DFT results

Crystal, Symmetry, Method, Remark, Result
MgSi2O5, No. 63, r2SCAN, doubtful: two programs disagree under PBEsol, unit-cell parameter a 3.188 Å; unit-cell parameter b 9.897 Å
Cs3Br2Cl, No. 63, mBEEF, -, volume 48.1 Å^3/atom